First-principles data

* MnNdB4(110) surface (Pbam, orthorhombic), terminated by NdB over B: r²SCAN (remark: 4f moments left out) m_loc of the uppermost Mn sites 2.32 μB
* CaZrRuO6 (P-31c), (10-12) surface, ending in O over O and O: r²SCAN m_loc of the uppermost Ru sites 0.16 μB
* MAB phase Mn2AlB2 (Cmmm), (001) surface, ending in half a plane of Mn over AlB2: r²SCAN m_loc of the uppermost Mn sites 3.35 μB
* α-cobalt sulfate(110) surface, terminated by a half-occupied layer of Co over O: r2SCAN+U m_loc of the uppermost Co sites 2.51 μB
* MnLaSbO6(11-20) surface (P312, trigonal), terminated by O over O and O: r2SCAN+U m_loc of the uppermost Mn sites 2.43 μB
* ZnGa2VO6 (C2/c), (11-1) surface, ending in ZnO over Ga: r2SCAN+U m_loc of the uppermost V sites 0.73 μB
* Ce3Al2I2 (C2/m), (001) surface, ending in I over I and Ce: r2SCAN+rVV10 m_loc of the uppermost Ce sites 1.15 μB
* C9H11ClCuN6 (Pmn21), (100) surface, ending in H over H, CN, 2 C, 2 H, N and CuC3N2H3Cl: r2SCAN+rVV10 m_loc of the uppermost Cu sites 0.66 μB
* trimanganese silicide(100) surface (Pmmn, orthorhombic), terminated by Mn3Si over Mn3Si: r²SCAN m_loc of the uppermost Mn sites 3.58 μB
* MnCa5O6(201) surface (C2/m, monoclinic), terminated by a half-occupied layer of Mn over O: r2SCAN+U m_loc of the uppermost Mn sites 3.81 μB
* CoY3O6(110) surface (Cmc2_1, orthorhombic), terminated by O over Y: r2SCAN+U m_loc of the uppermost Co sites 2.78 μB
* Mo2Gd2O7(100) surface (I4_1/a, tetragonal), terminated by a half-occupied layer of O over a half-occupied layer of GdMo, a half-occupied layer of O and GdMoO3: r2SCAN+U m_loc of the uppermost Mo sites 1.09 μB, m_loc of the uppermost Gd sites 6.79 μB
* AgCu3F6 (C2/m), (20-1) surface, ending in 2 F over F, pattern: 1 of 2 that end so: r²SCAN m_loc of the uppermost Cu sites 0.53 μB
* AuCrS2 (R-3m), (01-15) surface, ending in half a plane of Au over S: r²SCAN m_loc of the uppermost Cr sites 2.71 μB
* CrSbP2O8(10-1) surface (P2_1/m, monoclinic), terminated by O over 2 O: r2SCAN+U m_loc of the uppermost Cr sites 2.34 μB
* Gd2SiO5 (P21/c), (010) surface, ending in O over GdO: r²SCAN m_loc of the uppermost Gd sites 6.83 μB